DFT results

- ordered Ta0.5Nb0.5Bi (Imm2): PBEsol ΔHf 0.35 eV atom⁻¹